According to r2SCAN meta-GGA, Y5TiAs6 [C2/m] has an E_f of -1.62 eV per atom.
At the r2SCAN+rVV10 level, Rb3LaAc2Se6 [C2/m, no. 12] shows an E_f of -2.09 eV per atom.
According to r2SCAN+rVV10, AgBi2TeS3 [R-3m, no. 166] has an E_f of -0.23 eV per atom.
At the r2SCAN meta-GGA level, SrSmCuSe2S [Cmcm, no. 63] shows an E_f of -1.85 eV per atom.
According to r2SCAN meta-GGA, Ba2HCl2F [P4/nmm, no. 129] has an E_f of -2.75 eV per atom.
According to r2SCAN meta-GGA, Mg2CuGa [Cmcm, no. 63] has an E_f of -0.14 eV per atom.
At the r2SCAN meta-GGA level, TaGe2 [I4/mmm] shows an E_f of -0.15 eV per atom.
At the r2SCAN meta-GGA level, ScTiAu4Ga2 [P4/mmm, no. 123] shows an E_f of -0.48 eV per atom.
At the r2SCAN meta-GGA level, La3Ti2O4N3 [Immm, no. 71] shows an E_f of -2.77 eV per atom.
At the r2SCAN meta-GGA level, LuNi2SiH [Cmcm, no. 63] shows an E_f of -0.73 eV per atom.
At the r2SCAN meta-GGA level, Cs2RbAuF6 [Fm-3m] shows an E_f of -2.28 eV per atom.
According to r2SCAN+rVV10, Rb2NaScCl6 [Fm-3m, no. 225] has an E_f of -2.42 eV per atom.
At the r2SCAN meta-GGA level, Y2HfIr2In3 [Amm2, no. 38] shows an E_f of -0.72 eV per atom.
According to r2SCAN+U, CsRb2CrO4 [I-42m] has an E_f of -1.93 eV per atom.
At the r2SCAN meta-GGA level, Ba2ZnGa [P21/m, no. 11] shows an E_f of -0.34 eV per atom.
According to r2SCAN meta-GGA, Y2AuSn [P21/m, no. 11] has an E_f of -0.90 eV per atom.